Calculated properties

When a Zn atom (neighbours O at 1.82, 1.88 and 1.94 Å; nearest metal Ga at 2.72 Å; 3.38 Å from the defect) at an O vacancy (charge +2; the missing O was bonded to 1 In, 1 Ga and 2 Zn; nearest metals Ga at 2.5 Å, In at 2.6 Å, Zn at 2.6 Å, Zn at 3.4 Å and Ga at 3.5 Å) in amorphous In-Ga-Zn-O (In:Ga:Zn = 1:2:1) is calculated with r2SCAN (remark: not checked against measurements; a learned potential made the glass; without the cell's charged background, about 0.2 eV higher per unit of positive charge; with the core hole its sign may differ), the initial-state ΔBE(Zn 1s) vs. the Zn mean in the defect-free film is 1.24 eV and the defect-induced initial-state shift in the Zn 1s binding energy of the same atom is 1.21 eV.
We ran r2SCAN-D4//ωB97X-D3(BJ) on the gas-phase abstraction pathway from Sn(CH3)4 + NH2 to Sn(CH2)(CH3)3 + NH3 and found that its enthalpy change from reactants to products at 298 K is -20.1 kJ/mol.
We ran r2SCAN+rVV10 on an O atom (in C3H10AlN2O; bonded to C and Al; accepting 2 H bonds from N) of the adsorbed product of the step N-AlMe(OiPr)* + N2H4 → N-Al(OiPr)(NHNH2)* + CH4 (earlier: AlMe2(OiPr) monomer binds at N-H and loses Me as CH4) on AlN (10-10) face with all top aluminum sites singly occupied by NH2 and all top nitrogen sites singly occupied by hydrogen (adsorbate coverage of 1.08 per nm²) (remark: the product may have lower forms) and found that its bond distance R(O–C) is 1.41 Å, its bond distance R(O–Al) is 1.79 Å, its minimum H-to-acceptor distance in H-bonds accepted from nitrogen donors is 1.96 Å and its z coordinate relative to the highest non-hydrogen atom of the slab without adsorbate is 0.8 Å.
We ran r2SCAN on RuSi in Pm-3m, no. 221 ([100] tensile test at a constant confining pressure of 4 GPa, other stresses relaxed, stress and strain measured from the hydrostatically compressed state) (remark: past the first instability in r2SCAN) and found that its deformation enthalpy at 8.8% elongation is 114.4 meV/atom, its deformation enthalpy at 10% elongation is 142.0 meV/atom, its deformation enthalpy at 10.9% elongation is 161.9 meV/atom, its deformation enthalpy at 12.5% elongation is 197.2 meV/atom and its deformation enthalpy at 15% elongation is 249.2 meV/atom.
We ran binary-encounter-Bethe (BEB) theory on G0W0 levels//ωB97X-D3(BJ) on gaseous Si(CH2tBu)Cl3 (name: trichloro(neopentyl)silane) (remark: this method missed its lab check) and found that its peak value of the total electron ionisation cross-section Q_ion is 27.1 Å².
When the vacancy–Cd complex (v_N–Cd_Ga) in GaN (charge +1, spin 1/2, about Cs symmetry, nucleus: Ga with 4 N at 1.89 to 1.96 Å, 3.18 Å from the atom with the most spin) is calculated with HSE06 (remark: this charge is never the stable one; rough, as it's sensitive to the k-mesh; the isotropic part lacks core polarization), the ⁶⁹Ga isotropic hyperfine coupling is 19.9 MHz and the dipolar hyperfine coupling T(⁶⁹Ga) (A∥ = A_iso + 2T) is 0.80 MHz.
We ran r2SCAN ΔSCF on an O atom (bonded to 1 Si at 1.64 Å and 2 W at 2.07 to 2.20 Å; 2.5 Å from the defect's centre; 1.6 Å into the amorphous SiO2 from the electrode's outer plane) at a W vacancy (in the electrode's outer plane) in a stack of amorphous SiO2 between W(110) electrodes with 1.8 more O per nm² (remark: atoms' shifts narrowly missed their lab check; one small model of the interface; the stack has a lower, rebuilt form; the shift's zero is unsure by a few tenths of an eV) and found that its EB(O 1s) − ⟨EB⟩(O 1s in defect-free amorphous SiO2, 3–5.5 Å from the metal) is -1.18 eV.
We ran PBEsol on m-phase HfO2 (P21/c) containing magnesium at 6.25% and tungsten at 6.25% of all cations (unstressed, disorder represented by a single Hf28Mg2W2O64 quasirandom cell) and found that its mean static relative permittivity at constant strain is 19.4, its smallest principal component of the clamped static dielectric tensor is 15.8, its intermediate principal low-frequency dielectric constant at constant strain, ionic plus electronic is 20.3 and its largest eigenvalue of the static dielectric tensor at fixed strain is 22.1.